Simulation summary

1. Ba2SnBi2 in P4/mbm, (100) surface, 21.0 Å film: PBEsol work function Φ 3.0 eV